Simulation summary

incoming N atom adsorbed on Ru(0001) with 4.9 C2H5 per nm² already on the surface, slab area 1.02 × 10⁻¹⁴ cm² per cell by rev-vdW-DF2 (remark: the layer has a lower arrangement that the search missed; the search may have missed a lower arrangement of the layer) → d_min(N–Ru), adsorbate N to surface Ru 1.88 Å
wurtzite GaN in P63mc, B on Ga's site next to Mn on Ga's site, charge +1, spin 3/2, about C1 symmetry, nucleus: Ga with 4 N at 1.93 to 2.01 Å, 3.24 Å from the atom with the most spin by PBEsol on HSE06 geometries → ⁶⁹Ga quadrupole coupling constant 15.9 MHz, N↑ − N↓ in the atom's Voronoi cell 0.013 electrons